We ran DFT-LDA on a free-standing 2D crystal of Nb1 S2 (bilayer, 0° twist, S at the hollow site) and found that its calculated band gap is 0.00 eV.